Computed values

Calculations on germanium on the carbon site (Ge_C) in 4H-SiC (P6_3mc) (4H phase, 1×10²⁰ cm⁻³ neutral defects on C h sites) with r²SCAN + T-matrix and Boltzmann transport (remark: this method missed its lab check) yield a mean phonon-defect scattering rate (2 THz) of 0.52 ns⁻¹, a mean phonon-defect scattering rate (3 THz) of 4.0 ns⁻¹, a mean phonon-defect scattering rate (4 THz) of 28 ns⁻¹, a mean phonon-defect scattering rate (6 THz) of 270 ns⁻¹, a mean phonon-defect scattering rate (8 THz) of 100 ns⁻¹ and a mean phonon-defect scattering rate (12 THz) of 93 ns⁻¹.
With PBEsol (partly with r²SCAN force constants) + T-matrix and Boltzmann transport, we obtain for lithium on the aluminum site (Li_Al) in α-Al2O3 (-2 charge state, 1 × 10²⁰ defects per cm³, excluding phonon scattering by free carriers) (remark: the same calculation in r2SCAN missed its lab check on dopants that give free carriers; the defect's scattering is probably a little low) a mean phonon-defect scattering rate (2 THz) of 0.33 ns⁻¹, a mean phonon-defect scattering rate (3 THz) of 1.5 ns⁻¹, a mean phonon-defect scattering rate (4 THz) of 4.3 ns⁻¹, a mean phonon-defect scattering rate (6 THz) of 30 ns⁻¹, a mean phonon-defect scattering rate (8 THz) of 75 ns⁻¹ and a mean phonon-defect scattering rate (12 THz) of 140 ns⁻¹.
With PBEsol (partly with r²SCAN force constants) + T-matrix and Boltzmann transport, we obtain for chlorine on the nitrogen site (Cl_N) in wurtzite AlN (P6_3mc) (+2 charge state, 1 × 10²⁰ defects per cm³, excluding phonon scattering by free carriers) (remark: the same calculation in r2SCAN missed its lab check on dopants that give free carriers; the defect's scattering is probably a little low) a mean phonon-defect scattering rate (2 THz) of 0.37 ns⁻¹, a mean phonon-defect scattering rate (3 THz) of 2.8 ns⁻¹, a mean phonon-defect scattering rate (4 THz) of 23 ns⁻¹, a mean phonon-defect scattering rate (6 THz) of 150 ns⁻¹, a mean phonon-defect scattering rate (8 THz) of 150 ns⁻¹ and a mean phonon-defect scattering rate (12 THz) of 120 ns⁻¹.
With HSE06 (partly with r²SCAN force constants) + T-matrix and Boltzmann transport, we obtain for Mn on C's site in C (Fd-3m) (charge +1, 2 unpaired electrons, no free-carrier scattering, 1e20 defects/cm³) (remark: the same calculation in r2SCAN missed its lab check on dopants that give free carriers; leaves out scattering by the defect's spin or reorientation; from a small supercell, whose images affect the defect strongly) a mean phonon-defect scattering rate (4 THz) of 2.1 ns⁻¹, a mean phonon-defect scattering rate (6 THz) of 180 ns⁻¹, a mean phonon-defect scattering rate (8 THz) of 120 ns⁻¹, a mean phonon-defect scattering rate (12 THz) of 56 ns⁻¹, a mean phonon-defect scattering rate (16 THz) of 130 ns⁻¹ and a mean phonon-defect scattering rate (24 THz) of 120 ns⁻¹.
Calculations on C on Ga's site in zinc-blende GaAs (F-43m) (charge +1, no free-carrier scattering, 1e20 defects/cm³) with PBEsol (partly with r²SCAN force constants) + T-matrix and Boltzmann transport (remark: the same calculation in r2SCAN missed its lab check on dopants that give free carriers; the defect's scattering is probably a little low) yield a mean phonon-defect scattering rate (0.5 THz) of 0.017 ns⁻¹, a mean phonon-defect scattering rate (1 THz) of 0.40 ns⁻¹, a mean phonon-defect scattering rate (1.5 THz) of 4.7 ns⁻¹, a mean phonon-defect scattering rate (2 THz) of 29 ns⁻¹, a mean phonon-defect scattering rate (3 THz) of 69 ns⁻¹ and a mean phonon-defect scattering rate (4 THz) of 19 ns⁻¹.
Calculations on beryllium on the silicon site (Be_Si) in beta-Si3N4 (-2 charge state, 1 × 10²⁰ defects per cm³, excluding phonon scattering by free carriers) with HSE06 (partly with r²SCAN force constants) + T-matrix and Boltzmann transport (remark: the same calculation in r2SCAN missed its lab check on dopants that give free carriers; the defect's scattering is probably a little low; the change in the bonds probably reaches beyond the atoms calculated; this method makes the pure crystal's conductivity far too high) yield a mean phonon-defect scattering rate (2 THz) of 0.13 ns⁻¹, a mean phonon-defect scattering rate (3 THz) of 0.95 ns⁻¹, a mean phonon-defect scattering rate (4 THz) of 1.5 ns⁻¹, a mean phonon-defect scattering rate (6 THz) of 12 ns⁻¹, a mean phonon-defect scattering rate (8 THz) of 41 ns⁻¹ and a mean phonon-defect scattering rate (12 THz) of 67 ns⁻¹.
With r²SCAN + T-matrix and Boltzmann transport, we obtain for zirconium on the aluminum site (Zr_Al) in zinc-blende AlP (F-43m) (+1 charge state, 1 × 10²⁰ defects per cm³, excluding phonon scattering by free carriers) (remark: this method missed its lab check on dopants that give free carriers; the defect's scattering is probably a little low) a mean phonon-defect scattering rate (1 THz) of 0.50 ns⁻¹, a mean phonon-defect scattering rate (1.5 THz) of 4.0 ns⁻¹, a mean phonon-defect scattering rate (2 THz) of 34 ns⁻¹, a mean phonon-defect scattering rate (3 THz) of 170 ns⁻¹, a mean phonon-defect scattering rate (4 THz) of 110 ns⁻¹ and a mean phonon-defect scattering rate (6 THz) of 77 ns⁻¹.
Calculations on a substitutional zinc atom (Zn_Si) in diamond cubic Si (Fd-3m) (-2 charge state, 1 × 10²⁰ defects per cm³, excluding phonon scattering by free carriers) with r²SCAN + T-matrix and Boltzmann transport (remark: this method missed its lab check on dopants that give free carriers) yield a mean phonon-defect scattering rate (1 THz) of 0.099 ns⁻¹, a mean phonon-defect scattering rate (1.5 THz) of 0.65 ns⁻¹, a mean phonon-defect scattering rate (2 THz) of 3.5 ns⁻¹, a mean phonon-defect scattering rate (3 THz) of 240 ns⁻¹, a mean phonon-defect scattering rate (4 THz) of 120 ns⁻¹ and a mean phonon-defect scattering rate (6 THz) of 89 ns⁻¹.
Calculations on titanium on the gallium site (Ti_Ga) in monoclinic Ga2O3 (octahedrally coordinated Ga site, q = +1, defect density 1e20 cm⁻³, without phonon-carrier scattering) with r²SCAN + T-matrix and Boltzmann transport (remark: this method missed its lab check on dopants that give free carriers; the defect's scattering is probably a little low; the change in the bonds probably reaches beyond the atoms calculated; the longest shear waves are probably too slow) yield a mean phonon-defect scattering rate (1 THz) of 0.065 ns⁻¹.
With r²SCAN + T-matrix and Boltzmann transport, we obtain for Si on N's site in BN (F-43m) (charge +2, 3 unpaired electrons, no free-carrier scattering, 1e20 defects/cm³) (remark: this method missed its lab check on dopants that give free carriers; the defect's scattering is probably a little low; leaves out scattering by the defect's spin or reorientation) a mean phonon-defect scattering rate (3 THz) of 0.14 ns⁻¹, a mean phonon-defect scattering rate (4 THz) of 0.48 ns⁻¹, a mean phonon-defect scattering rate (6 THz) of 3.3 ns⁻¹, a mean phonon-defect scattering rate (8 THz) of 29 ns⁻¹, a mean phonon-defect scattering rate (12 THz) of 110 ns⁻¹ and a mean phonon-defect scattering rate (16 THz) of 150 ns⁻¹.
Calculations on iron on the aluminum site (Fe_Al) in cubic AlAs (charge state -1, 4 unpaired electrons, free-carrier scattering neglected, defect concentration 1 × 10²⁰ cm⁻³) with HSE06 (partly with r²SCAN force constants) + T-matrix and Boltzmann transport (remark: the same calculation in r2SCAN missed its lab check on dopants that give free carriers; the defect's scattering is probably a little low; leaves out scattering by the defect's spin or reorientation) yield a mean phonon-defect scattering rate (0.5 THz) of 0.014 ns⁻¹, a mean phonon-defect scattering rate (1 THz) of 0.27 ns⁻¹, a mean phonon-defect scattering rate (1.5 THz) of 2.3 ns⁻¹, a mean phonon-defect scattering rate (2 THz) of 43 ns⁻¹, a mean phonon-defect scattering rate (3 THz) of 58 ns⁻¹ and a mean phonon-defect scattering rate (4 THz) of 42 ns⁻¹.
With HSE06 (partly with r²SCAN force constants) + T-matrix and Boltzmann transport, we obtain for Te on As's site in zinc-blende InAs (F-43m) (charge +1, no free-carrier scattering, 1e20 defects/cm³) (remark: the same calculation in r2SCAN missed its lab check on dopants that give free carriers; the defect's scattering is probably a little low) a mean phonon-defect scattering rate (0.5 THz) of 0.026 ns⁻¹, a mean phonon-defect scattering rate (1 THz) of 1.3 ns⁻¹, a mean phonon-defect scattering rate (1.5 THz) of 25 ns⁻¹ and a mean phonon-defect scattering rate (2 THz) of 12 ns⁻¹.
With PBEsol (partly with r²SCAN force constants) + T-matrix and Boltzmann transport, we obtain for molybdenum on the gallium site (Mo_Ga) in wurtzite GaN (charge state +1, 2 unpaired electrons, free-carrier scattering neglected, defect concentration 1 × 10²⁰ cm⁻³) (remark: the same calculation in r2SCAN missed its lab check on dopants that give free carriers; the defect's scattering is probably a little low; leaves out scattering by the defect's spin or reorientation; from a small supercell, whose images affect the defect strongly) a mean phonon-defect scattering rate (1 THz) of 0.083 ns⁻¹, a mean phonon-defect scattering rate (1.5 THz) of 0.50 ns⁻¹, a mean phonon-defect scattering rate (2 THz) of 2.3 ns⁻¹, a mean phonon-defect scattering rate (3 THz) of 70 ns⁻¹, a mean phonon-defect scattering rate (4 THz) of 64 ns⁻¹ and a mean phonon-defect scattering rate (6 THz) of 32 ns⁻¹.
With r²SCAN + T-matrix and Boltzmann transport, we obtain for carbon on the magnesium site (C_Mg) in MgO (Fm-3m) (charge state -2, 2 unpaired electrons, off-site C resembling a vacancy-interstitial pair, free-carrier scattering neglected, defect concentration 1 × 10²⁰ cm⁻³) (remark: this method missed its lab check on dopants that give free carriers; the defect's scattering is probably a little low; leaves out scattering by the defect's spin or reorientation) a mean phonon-defect scattering rate (2 THz) of 36 ns⁻¹, a mean phonon-defect scattering rate (3 THz) of 330 ns⁻¹, a mean phonon-defect scattering rate (4 THz) of 250 ns⁻¹, a mean phonon-defect scattering rate (6 THz) of 280 ns⁻¹, a mean phonon-defect scattering rate (8 THz) of 250 ns⁻¹ and a mean phonon-defect scattering rate (12 THz) of 270 ns⁻¹.
With HSE06 (partly with r²SCAN force constants) + T-matrix and Boltzmann transport, we obtain for interstitial Na in zinc-blende GeSi (F-43m) (ordered model, charge +1, no free-carrier scattering, 1e20 defects/cm³) (remark: the same calculation in r2SCAN missed its lab check on dopants that give free carriers; the real, disordered material conducts heat much less well) a mean phonon-defect scattering rate (0.5 THz) of 0.0035 ns⁻¹, a mean phonon-defect scattering rate (1 THz) of 0.062 ns⁻¹, a mean phonon-defect scattering rate (1.5 THz) of 0.37 ns⁻¹, a mean phonon-defect scattering rate (2 THz) of 1.6 ns⁻¹, a mean phonon-defect scattering rate (3 THz) of 33 ns⁻¹ and a mean phonon-defect scattering rate (4 THz) of 71 ns⁻¹.
Calculations on hafnium on the zinc site (Hf_Zn) in wurtzite ZnO (P6_3mc) (+2 charge state, 1 × 10²⁰ defects per cm³, excluding phonon scattering by free carriers) with r²SCAN + T-matrix and Boltzmann transport (remark: this method missed its lab check on dopants that give free carriers; the defect's scattering is probably a little low; the change in the bonds probably reaches beyond the atoms calculated) yield a mean phonon-defect scattering rate (1.5 THz) of 90 ns⁻¹, a mean phonon-defect scattering rate (2 THz) of 37 ns⁻¹, a mean phonon-defect scattering rate (3 THz) of 55 ns⁻¹ and a mean phonon-defect scattering rate (4 THz) of 44 ns⁻¹.
Calculations on yttrium on the indium site (Y_In) in ZnInGaO4 (R3m) (ordered structure, neutral charge state, defect concentration 1×10²⁰ cm⁻³) with HSE06 (partly with r²SCAN force constants) + T-matrix and Boltzmann transport (remark: the same calculation in r2SCAN missed its lab check; the real, disordered material conducts heat much less well) yield a mean phonon-defect scattering rate (0.5 THz) of 0.0023 ns⁻¹, a mean phonon-defect scattering rate (1 THz) of 0.035 ns⁻¹, a mean phonon-defect scattering rate (1.5 THz) of 0.17 ns⁻¹, a mean phonon-defect scattering rate (2 THz) of 0.50 ns⁻¹, a mean phonon-defect scattering rate (3 THz) of 15 ns⁻¹ and a mean phonon-defect scattering rate (4 THz) of 5.2 ns⁻¹.
With HSE06 (partly with r²SCAN force constants) + T-matrix and Boltzmann transport, we obtain for oxygen on the phosphorus site (O_P) in zinc-blende GaP (F-43m) (+1 charge state, 1 × 10²⁰ defects per cm³, excluding phonon scattering by free carriers) (remark: the same calculation in r2SCAN missed its lab check on dopants that give free carriers; the defect's scattering is probably a little low) a mean phonon-defect scattering rate (0.5 THz) of 0.036 ns⁻¹, a mean phonon-defect scattering rate (1 THz) of 0.81 ns⁻¹, a mean phonon-defect scattering rate (1.5 THz) of 9.0 ns⁻¹, a mean phonon-defect scattering rate (2 THz) of 78 ns⁻¹ and a mean phonon-defect scattering rate (3 THz) of 41 ns⁻¹.
Calculations on aluminum on the indium site (Al_In) in wurtzite InN (1 × 10²⁰ neutral defects per cubic centimeter) with PBEsol (partly with r²SCAN force constants) + T-matrix and Boltzmann transport (remark: the same calculation in r2SCAN missed its lab check; the host's gap nearly or wholly closes in this functional) yield a mean phonon-defect scattering rate (0.5 THz) of 0.020 ns⁻¹, a mean phonon-defect scattering rate (1 THz) of 0.31 ns⁻¹, a mean phonon-defect scattering rate (1.5 THz) of 1.6 ns⁻¹, a mean phonon-defect scattering rate (2 THz) of 4.8 ns⁻¹, a mean phonon-defect scattering rate (3 THz) of 34 ns⁻¹ and a mean phonon-defect scattering rate (4 THz) of 58 ns⁻¹.